First-principles data

r²SCAN+rVV10 predicts that the tetragonal Ag2CdSnS4 (102) surface (No. 121) (Ag2CdSnS4-terminated, with Ag2CdSnS4 beneath) has a perpendicular relaxation of the outermost cadmium atoms away from the slab's central plane of -0.50 Å and a perpendicular relaxation of the outermost tin atoms away from the slab's central plane of -0.70 Å. r²SCAN+rVV10 with HSE06 band edges predicts that rhombohedral HgIn4As4Se (No. 160) has a p-type limit of EF − EV of 0.70 eV and an n-type Fermi-level limit below the conduction band edge of -0.66 eV.